Calculated properties

Task: estimate the PBEsol+U result for Cu2AlGaTe4 [I-4, No. 82] (remark: doubtful).
Answer: electron effective mass m* 0.21 mₑ

Q: What does LDA give for CaHgO2 [R-3m, No. 166]?
A: The calculated minimum direct band gap is 2.722 eV.